Calculated properties

The point defect V$_{\mathrm{Cr}}^{0}$ (site 2 of 2) in chromic chloride in P3$_{2}$12 (24-atom cell) was studied in rev-vdW-DF2, where its average nearest-neighbor outward relaxation at the defect site equals 0.078 Å and its displacement d$_{max}$ of the most displaced host atom equals 0.171 Å. The (001) facet of rock salt lithium iodide (11.8 Å film) was studied in GGA-PBEsol, where its computed E$_{g}$ (direct) equals 4.313 eV. In experiments on bulk LiI (rock salt, Fm-3m), the band gap is 6.1 eV (mostly low-temperature values).